According to DFT (r2SCAN), Mn₂Sc (Cmcm) has a magnetic moment per atom of 0.02 Bohr magnetons per atom.
At the r2SCAN, with independent particles level, eta-Fe₃Mo₃N (Fd3̄m) shows an optical constant k of the film at 193 nm of 2.31, a n (film, λ = 193 nm) of 1.29 and a layer thickness d (OD = 3, λ = 193 nm) of 48 nm.